crystal, symmetry, system, method, remark, defect formation energy [eV]
AlGeLaO5, "C2/c, No. 15", "neutral missing Ge atom, 48-atom cell, from the pure elements", HSE, doubtful: it includes the strain energy of another functional's geometry, 7.16
Ru2InSn, P4/mmm, "neutral In vacancy, 32-atom cell, from the pure elements", HSE, doubtful: it includes the strain energy of another functional's geometry, 3.55
IrSi3U, "I4mm, No. 107", "neutral missing U atom, 25-atom cell, from the pure elements", MACE-MPA-0 (machine-learned potential), -, 2.33
Ag2InY5, "I4/mcm, No. 140", "neutral missing In atom, 32-atom cell, from the pure elements", BEEF-vdW, doubtful: it includes the strain energy of another functional's geometry, 2.43